DFT results

We ran PBEsol at r²SCAN's lattice on the Zn-O pair (Zn_Si–O_i) in silicon (Si) (orthorhombic C_2v center, charge q = 0) and found that its mean O–Si distance over 2 neighbors of the defect O atom in a 64-site cell with one k-point is 1.732 Å.